Simulation summary

Compound  Symmetry  Case  Method  Result
Hg₂SSe  R3m  at the lattice parameters of Cd₂SSe  MS2  calculated band gap E_g 0.00 eV
LaMnZn₂  P4/mmm  -  SevenNet-l3i5 (machine-learned potential)  arithmetic mean of the Voigt and Reuss shear moduli 25.67 GPa; Hill-averaged Young's modulus 66.59 GPa; elastic constant C11 59.13 GPa; elastic constant C12 41.80 GPa; elastic constant C13 54.72 GPa; elastic constant C33 113.1 GPa